* intralayer Se interstitial in freestanding monolayer 2H-WSe₂ under 2% biaxial compressive strain: r2SCAN+rVV10 + spin-orbit coupling (remark: the same atoms are lower as another defect; such values missed their lab check) (0/-) thermodynamic transition level above the valence band edge 1.69 eV, (0/-) thermodynamic transition level below the conduction band edge -0.27 eV, ε(0/-1) − E_vac -3.33 eV, (-/2-) thermodynamic transition level above the valence band edge 1.95 eV, (-/2-) thermodynamic transition level below the conduction band edge -0.52 eV, ε(-1/-2) − E_vac -3.08 eV